DFT results

rev-vdW-DF2 gives monoclinic AlB3N2P2 (#8) a volume of 12.3 Å³ per atom.
PET-MAD-S 1.6 (machine-learned potential) gives monoclinic LaY5P6 (#12) a volume of 23.8 Å³ per atom.
PBEsol predicts that tetragonal WPt5Zn4 (#123) has a volume of 14.2 Å³ per atom.
vdW-DF3-opt2 gives orthorhombic Sc8BiSb3S4 (#42) a volume of 21.6 Å³ per atom.
r2SCAN gives monoclinic FeCo6NiPd (#8) a volume of 11.4 Å³ per atom.
HSE12s predicts that Zr3ScCo8Al4 (Pm-3m) (remark: doubtful) has a volume of 15.5 Å³ per atom.
r2SCAN predicts that tetragonal LiAgUF8 (#119) has a volume of 14.5 Å³ per atom.
r2SCAN predicts that monoclinic SrLaAgTe3 (#11) has a volume of 34.0 Å³ per atom.
r2SCAN gives hexagonal Sc2PdGa3 (#194) a volume of 17.0 Å³ per atom.
PBEsol gives Hf12Te3S (P1) a volume of 20.7 Å³ per atom.
r2SCAN+rVV10 gives tetragonal Zn2TeSe (#99) a volume of 24.8 Å³ per atom.
r2SCAN gives Al5N3As2 (C2) a volume of 14.3 Å³ per atom.